compound	space group	functional	computed band gap [eV]
Cu1 Ni1 Si1 Sr1	P6₃mc	HSE06	0.0
CrP	P63/mmc	HSE06	0.0